Computed values

Within MGGAC, KLuSe2 (P-3m1) is found to have a computed minimum direct band gap of 3.413 eV.

Cu₅AuIn₂ (No. 139) (keeping the Pd₅AuIn₂ lattice) was studied in OFR2, where its density of electronic states g(E) within roughly 0.2 eV on either side of the Fermi level equals 0.322 states/eV per atom.

SrAgAsO₄ (No. 63) was studied in HSE06, where its computed band gap equals 3.1 eV.

tin disulfide (SnS₂) (No. 166) (ε_biax = -0.8% in the (0001) plane) was studied in r2SCAN+D3(BJ), where its lowest zone-center optical phonon frequency (negative if imaginary) equals 22.71 cm⁻¹.

Within r2SCAN, BaSr₃Mg₂As₄ (No. 8) is found to have a cell volume per atom of 30 Å³/atom.

Within LDA+SOC, La₆IrO₁₂ (No. 148) (under uniaxial strain of +2.4% in the [0001] direction) is found to have a highest spin magnetic moment among all atomic sites of 1.179 Bohr magnetons and a maximum absolute site-resolved orbital moment m_orb of 0.158 Bohr magnetons.

Within WC, Rb₃TaSe₂Po₂ (No. 42) is found to have a cell volume per atom of 40 Å³/atom.

Within PBEsol, ordered Hf₀.₅Ti₀.₅N (No. 164) is found to have a ΔE_f of -1.8 eV atom⁻¹.